| formula | case | method | remark | result |
|---|---|---|---|---|
| α-quartz SiO2(0001) slab at a geminal hydroxyl coverage of 9.7 OH/nm² | etch step (*O)Si(OH)3 + HF(g) → *OH + SiF(OH)3(g) (HF breaking the last Si-O back bond; once the site has reacted with 1 H2O), A_cell = 1.44 nm² | rev-vdW-DF2//r²SCAN+rVV10 | not checked against measurements | energy of adsorption before reaction (negative = favourable) -0.29 eV; relative energy of the separated products (separated reactants = 0) 0.37 eV; relative energy of the adsorbed product state (separated reactants = 0) -0.79 eV; energy required to desorb the volatile reaction product 1.16 eV |
| Cl-terminated Si(111) with one Cl per top-layer Si atom | etch step (*Si)SiCl3 + HCl(g) → *SiH + SiCl4(g) (HCl breaking the last Si-Si back bond; once the site has reacted with 2 HCl), 1.15 nm² slab cell | HSE06-D3(BJ)//r²SCAN+rVV10 | not checked against measurements; includes the strain of a crowded layer | adsorption energy of the reactant in the initial state, negative when bound -0.17 eV; ΔEr from isolated reactants to desorbed products -2.54 eV |